Simulation summary

Sn at the Σ13 (431)[-111] symmetric tilt grain boundary in bcc Mo, substituting for Mo 3.5 Å from the boundary plane, one solute atom per 1.01 nm² | r²SCAN (remark: this method missed its lab check) | segregation energy from a substitutional site in bulk Mo (negative if bound): 0.06 eV